We ran r²SCAN on the (20-21) hexagonal PrAuCd surface (P-62m, hexagonal) and found that its surface formation energy is 1.00 J m-2.

We ran Boltzmann equation in the hybrid HSE06, with Al's mass set to 69.7 on tetragonal Al2SnTe (I-42d, tetragonal) (temperature: 300, mass of: Al, mass: 69.7) and found that its average κL at 300 K (HSE06 BTE, one element's mass modified) is 11.90 W/mK, its κL along the highest-κL direction with one element's mass modified (BTE, HSE06, 300 K) is 12.33 W/mK, its phonon thermal conductivity κph in the lowest-κ direction at 300 K, from the Boltzmann equation with the HSE06 hybrid functional and a modified mass for one element is 11.05 W/mK, its HSE06 BTE anisotropy factor of κ_lat (max/min over directions) at T = 300 K with the mass of one atomic species changed is 1.12, its average isotopically pure lattice thermal conductivity at 300 K (BTE, HSE06, atomic mass of one element changed) is 12.11 W/mK and its mean relative phonon linewidth at 300 K (BTE, HSE06, one element's mass changed) is 0.80 %.

We ran Boltzmann equation in the hybrid HSE06 on stannite Cu2ZnSiTe4 and found that its HSE06 anisotropy ratio (max/min) of the lattice thermal conductivity at 300 K is 1.27, its smallest principal value of the lattice thermal conductivity tensor at 300 K (HSE06) is 6.09 W/mK, its average frequency-normalised phonon broadening at 300 K at the HSE06 level is 1.1 % and its average lattice thermal conductivity at 300 K from the Boltzmann transport equation (HSE06) is 7.20 W/mK.

When orthorhombic RhPdSn (Pnma, orthorhombic) is calculated with r²SCAN, the intermediate-to-maximum principal plasma frequency ratio is 0.81, the total solar absorptance of a smooth, flat surface is 41 %, the visible light transmission (VLT) at 10 nm film thickness is 28 %, the localized surface plasmon resonance quality factor −ε1/ε2 at 633 nm is 0.18, the R(633 nm) is 55 % and the reflectance contrast between polarisations at 633 nm is 9 points.